Compound & Symmetry & Method & Density of electronic states g(E) within roughly 0.4 eV on either side of the Fermi level [states/eV per atom] \\
\hline
AgAu$_3$La$_2$Si$_4$ & P$\bar{4}$m2, No. 115 & HSE06 & 0.263 \\
CsTe2O6 & Fd-3m & HSE06 & 0.046 \\